DFT results

According to GGA-PBEsol, an atomically thin sheet of SnS₂ (+2.4% biaxial strain in its plane) has a mean electron effective mass of 0.38 electron masses. According to r²SCAN+D4, zinc-blende CdS (space group F-43m) has a mean electron effective mass of 0.15 electron masses. Measurements on CdS (P63mc) find an electron mass of 0.21 m_e (average weighted mass).